SiCO glass without hydrogen (carbon content 9 at.%, represented by Si₄₂C₁₀O₆₄), one HCl molecule, bottleneck of one cell, ring = 8 Si + 2 C + 6 O, d(bottleneck center–nearest atom) = 1.79 Å in the unperturbed host, guest–host d_min = 1.58 Å for H···O / r²SCAN+rVV10 (remark: not checked against measurements; the glass is a bond-switching model; for the intact gas, which may also react with the glass) / Ea for permeation (highest transition state on the easiest route through the glass vs. the free gas): 4.07 eV / migration barrier from the lowest-energy site to the highest saddle point on the most favorable path through the glass: 4.56 eV / zero-point energy correction to the permeation barrier: 0.09 eV
phosphosilicate glass with one P to eight Si (modelled as Si32P4O74), one CO2 molecule, at one cell's bottleneck, in a ring of 7 Si, 1 P and 8 O atoms, centred 2.04 Å from the nearest atom of the undisturbed glass, closest contact C to O 2.48 Å / r²SCAN on r²SCAN+rVV10 geometries (remark: not checked against measurements; the glass is a bond-switching model) / Ea for permeation (highest transition state on the easiest route through the glass vs. the free gas): 1.32 eV / migration barrier from the lowest-energy site to the highest saddle point on the most favorable path through the glass: 1.46 eV